calcium gold sulfide Ca4Au2S (P21/m, no. 11) by MACE-MPA-0 (machine-learned potential) (remark: without LO-TO splitting) -> highest-frequency Γ mode without LO–TO splitting 293 cm⁻¹
ordered GeS1.5Se0.5 (Pm, no. 6) by rev-vdW-DF2 (remark: without LO-TO splitting) -> highest-frequency Γ mode without LO–TO splitting 359 cm⁻¹
Sc4Po3Te (Pm-3m) by PET-MAD-S 1.6 (machine-learned potential) (remark: without LO-TO splitting) -> highest-frequency Γ mode without LO–TO splitting 189 cm⁻¹
pyrochlore sodium tantalate by PBEsol (remark: without LO-TO splitting) -> highest-frequency Γ mode without LO–TO splitting 894 cm⁻¹